First-principles data

At the r2SCAN on r2SCAN+rVV10 geometries level, a surface W atom (bonded to 10 W, and to Ga of the adsorbate; level with the adsorbate-free surface's top heavy atom; one of 3 alike) beside reacted GaMe3 (split into CH3Ga (on W) and 2 × CH3 (on W)) on pristine tungsten (110) substrate (at a coverage of 0.88/nm²) (remark: other products may be lower) shows an initial-state Bader charge of W (no core hole) of -0.07 e, a Bader charge on W in the core-hole state, including the charge of the hole of -0.70 e and a spread of the W 4f7/2 initial-state shifts across like atoms (highest minus lowest) of 0.23 eV.